Computed values

crystal, space group, method, remark, result
MgZn2Se3, P31m, r2SCAN, -, harmonic mean of the directional hole effective masses 0.385 mₑ
trigonal Sc2GaAl3N6, #156, PBEsol, -, harmonic mean of the directional hole effective masses 0.677 mₑ; modulus of rigidity (Hill average) 158.9 GPa; Young's modulus (Voigt–Reuss–Hill average) 389.5 GPa; elastic stiffness constant C11 487.2 GPa; elastic stiffness constant C12 129.7 GPa
rhombohedral Ga2In2AlN5, #166, r2SCAN, doubtful, harmonic mean of the directional hole effective masses 0.736 mₑ
tetragonal CuAl3As2Se2, #115, r2SCAN, -, harmonic mean of the directional hole effective masses 0.498 mₑ; modulus of rigidity (Hill average) 37.53 GPa; Young's modulus (Voigt–Reuss–Hill average) 96.39 GPa; elastic stiffness constant C11 137.7 GPa; elastic stiffness constant C12 31.02 GPa
monoclinic SnGeSi4, #8, PBEsol, doubtful: the gap is so narrow that the bands may be inverted, harmonic mean of the directional hole effective masses 0.159 mₑ
rhombohedral Zn2Ga2O5, #160, LDA, -, harmonic mean of the directional hole effective masses 1.158 mₑ
monoclinic Mg2SnHg3Se3Te3, #8, r2SCAN, doubtful: two programs disagree under PBEsol, harmonic mean of the directional hole effective masses 0.508 mₑ
monoclinic CdZn3W4O16, #3, r2SCAN+D3(BJ)-ATM, doubtful, harmonic mean of the directional hole effective masses 1.144 mₑ
orthorhombic Cs2PdF3Cl, #38, r2SCAN+D3(BJ)-ATM, doubtful, harmonic mean of the directional hole effective masses 3.101 mₑ
Ag3VS2Te2, Cmm2, r2SCAN, -, harmonic mean of the directional hole effective masses 0.519 mₑ
monoclinic HgSbOSe, #5, LDA, -, harmonic mean of the directional hole effective masses 0.605 mₑ
monoclinic In2AlGa2P4As, #8, PBEsol, -, harmonic mean of the directional hole effective masses 0.331 mₑ; modulus of rigidity (Hill average) 40.29 GPa; Young's modulus (Voigt–Reuss–Hill average) 102.3 GPa; Γ-point frequency of the computational cell's topmost phonon branch 421.3 cm^-1; ΔE_mix vs. Imm2 In2Al3P4As and Imm2 In2Ga3P4As -0.930 meV/atom; polycrystalline Poisson's ratio ν (Hill average) 0.270
B4As3P, P-43m, GFN1-xTB (tight binding), -, harmonic mean of the directional hole effective masses 0.207 mₑ; modulus of rigidity (Hill average) 129.8 GPa; Young's modulus (Voigt–Reuss–Hill average) 305.1 GPa; Γ-point frequency of the computational cell's topmost phonon branch 721.8 cm^-1; ΔE_mix vs. F-43m BP and F-43m BAs 9.429 meV/atom; polycrystalline Poisson's ratio ν (Hill average) 0.175
monoclinic Cu2Ga2TeS3, #5, HSE12s, -, harmonic mean of the directional hole effective masses 0.426 mₑ; modulus of rigidity (Hill average) 33.35 GPa; Young's modulus (Voigt–Reuss–Hill average) 85.92 GPa; Γ-point frequency of the computational cell's topmost phonon branch 349.4 cm^-1; ΔE_mix vs. I-42d CuGaS2 and I-42d CuGaTe2 40.81 meV/atom; polycrystalline Poisson's ratio ν (Hill average) 0.288
CaPb2SnTe4, P2/m, LDA, doubtful, harmonic mean of the directional hole effective masses 0.090 mₑ
hexagonal BaPdO3, #182, r2SCAN, -, harmonic mean of the directional hole effective masses 2.230 mₑ
trigonal MgCdSnS3, #156, GLLB-SC, -, harmonic mean of the directional hole effective masses 0.620 mₑ
monoclinic SrCa4O5, #12, PBEsol, -, harmonic mean of the directional hole effective masses 0.825 mₑ; modulus of rigidity (Hill average) 73.68 GPa; Young's modulus (Voigt–Reuss–Hill average) 180.4 GPa; polycrystalline Poisson's ratio ν (Hill average) 0.224; isotropic aggregate V_P 7.354 km/s
trigonal Ca3Zn5O8, #156, LDA, -, harmonic mean of the directional hole effective masses 1.174 mₑ
monoclinic Sr4SeSBr4, #12, rVV10, -, harmonic mean of the directional hole effective masses 0.872 mₑ; modulus of rigidity (Hill average) 11.82 GPa; Young's modulus (Voigt–Reuss–Hill average) 30.23 GPa; Γ-point frequency of the computational cell's topmost phonon branch 204.6 cm^-1; ΔE_mix vs. R-3m Sr2SeBr2 and R-3m Sr2SBr2 2.669 meV/atom; polycrystalline Poisson's ratio ν (Hill average) 0.279
trigonal RbRhTe2, #164, LAK, -, harmonic mean of the directional hole effective masses 0.591 mₑ
monoclinic La3ScSe4O4, #5, HSE06, -, harmonic mean of the directional hole effective masses 0.412 mₑ
orthorhombic Al2Ga3N4P, #44, r2SCAN+SOC, doubtful, harmonic mean of the directional hole effective masses 0.378 mₑ
rhombohedral Sn2HfSiO6, #146, PBEsol, -, harmonic mean of the directional hole effective masses 0.458 mₑ